Computed values

| Formula | System | Theory | Remark | Relative enthalpy at 298 K (vs. separated reactants) [kJ/mol] |
|---|---|---|---|---|
| reactant complex of the gas-phase protolysis Pt(CH3O)(CH3)(cod) + CH3OH → Pt(CH3O)2(cod) + CH4 | singlet; cod: 1,5-cyclooctadiene | PBE0-D3(BJ)//ωB97X-D3(BJ) | not checked against measurements | -42.1 |
| reaction intermediate along the gas-phase insertion pathway from Ga(CH₃)₃ and SiHCl to Ga(SiHClCH₃)(CH₃)₂ | singlet, whose only reacting bonds are the old Ga-C and the new Si-C, off the path | PW6B95-D3(BJ)//ωB97X-D3(BJ) | not checked against measurements | -80.4 |
| reactant complex of the gas-phase abstraction Ni(EtCp)2 + CH3 → Ni(cyclo[C(CHCH3)CHCHCHCH])(EtCp) + CH4 | multiplicity: doublet | PBE0-D3(BJ)//ωB97X-D3(BJ) | not checked against measurements | -21.8 |
| reactant complex of the gas-phase ligand exchange Co(tmeda)Cl2 + Al(CH3)3 → Co(tmeda)(CH3)Cl + Al(CH3)2Cl | quartet; tmeda: tetramethylethylenediamine | PW6B95-D3(BJ)//ωB97X-D3(BJ) | not checked against measurements | -74.7 |
| pre-reactive complex for the protonolysis reaction Ti(CH₃O)₂F₂ + CH₃OH → Ti(CH₃O)₃F + HF in the gas phase | total electron spin 0 | ωB97M-V//ωB97X-D3(BJ) | not checked against measurements | -46.9 |
| reactant adduct of the vapor-phase abstraction step WO₂Cl₂ + GeH₃ → WO₂Cl + GeH₃Cl | multiplicity: doublet | PBE0-D3(BJ)//ωB97X-D3(BJ) | not checked against measurements; strong spin-orbit coupling is left out | -24.6 |
| intermediate of the gas-phase ligand exchange Mo(N(CH3)2)4 + AlH3 → MoH(N(CH3)2)3 + AlH2(N(CH3)2) | singlet state, old and new bonds both present | PW6B95-D3(BJ)//ωB97X-D3(BJ) (ωB97X-V for some structures) | not checked against measurements | -172.3 |
| product complex of the gas-phase protolysis Pt(MeCp)(CH3)3 + CH3SH → Pt(CH3S)(CH3)3 + MeCpH | singlet; MeCpH: 1-methylcyclopentadiene | PW6B95-D3(BJ)//ωB97X-D3(BJ) | not checked against measurements | 5.6 |
| pre-reactive complex for the oxidative addition reaction Pt(CH₃)₂(CO) + Cl₂ → Pt(CH₃)₂Cl₂(CO) in the gas phase | total electron spin 0 | ωB97M-V//ωB97X-D3(BJ) | not checked against measurements | -43.6 |
| product-side complex in the gas-phase protolytic ligand exchange RuHCl₃ + H₂ → RuH₂Cl₂ + HCl | total electron spin 0 | PW6B95-D3(BJ)//ωB97X-D3(BJ) | not checked against measurements; a ground state's spin is unsure | 20.7 |
| product-side complex in the gas-phase protolytic ligand exchange RuH(O)F₃ + H₂ → RuH₂(O)F₂ + HF | total electron spin 0 | PBE0-D3(BJ)//ωB97X-D3(BJ) | not checked against measurements; a species has a lower, rearranged form | -78.6 |
| intermediate species formed as PtF₅I and HI undergo gas-phase protonolysis to PtF₄I₂ and HF | triplet, whose only reacting bonds are the old Pt-F and the new H-F | PBE0-D3(BJ)//ωB97X-D3(BJ) | not checked against measurements; strong spin-orbit coupling is left out | -179.2 |